Calculated properties

crystal	space group	measured	functional	energy of formation [eV per atom]
UP₂S₆	P4₂/m, #84	-	r2SCAN+rVV10	-0.8
K2Zn2TeO6	C2/m	-	r2SCAN meta-GGA	-1.6
Ru₂Tm₅O₁₂	C2/m, #12	-	r2SCAN meta-GGA	-3.1
GdSrF₅	C2/c, #15	-	r2SCAN meta-GGA	-4.3
Co₉Ge₄B₂	I4̄2m, #121	-	r2SCAN meta-GGA	-0.1
HfI₄ (hafnium(IV) iodide)	C2/c, #15	formation enthalpy -493.7 kJ/mol (298.15 K)	r2SCAN+rVV10	-1.0
RuMn₂Ge	F4̄3m, #216	-	r2SCAN meta-GGA	-0.2
Ca2YGa4	Immm	-	r2SCAN meta-GGA	-0.6
NbNp₃U₂N₆	C2/m, #12	-	r2SCAN meta-GGA	-1.5
FeLa₄Ca	P2₁/m, #11	-	r2SCAN meta-GGA	0.2
Ca5ScIn6	Immm	-	r2SCAN meta-GGA	-0.6
CaLa2Zn4Si4	Immm	-	r2SCAN meta-GGA	-0.6
Zr2Pd9Sb	P4/mmm	-	r2SCAN meta-GGA	-0.7
K₂CrCl₄ (potassium tetrachlorochromate(II))	P4/mmm, #123	K2CrCl4 (phase not stated): formation enthalpy -303.6 kcal/mol, or -1.881 eV/atom	r2SCAN+U+rVV10	-1.9
Mg₂Na₁₄O₉	P3̄, #147	-	r2SCAN meta-GGA	-1.6
GaAuMg₃	C2/m, #12	-	r2SCAN meta-GGA	-0.3
V₂Ti₂GaSe₈	Imm2, #44	-	r2SCAN meta-GGA	-1.1
C₁₃H₉FN₄O₄	P1̄, #2	-	r2SCAN+rVV10	-0.1
PtNiCa₂O₆	C2/m, #12	-	r2SCAN+U	-1.8
AlAu₄Ge	C2/c, #15	-	r2SCAN meta-GGA	0.0
GaPdLi₄O₆	C2, #5	-	r2SCAN meta-GGA	-1.7
B₄CO₄	I4̄, #82	-	r2SCAN meta-GGA	-1.8
CrMgB₄	I4̄m2, #119	-	r2SCAN meta-GGA	-0.2
PuCa₂NaS₄	P2/m, #10	-	r2SCAN meta-GGA	-2.2